Computed values

According to r2SCAN+rVV10, C₂₄H₂₀Cd₂Cl₂N₁₂O₂ [P-1] has an elastic constant (C45) of 0.1 GPa, an elastic constant (C46) of -1.9 GPa and an elastic constant (C56) of -0.3 GPa.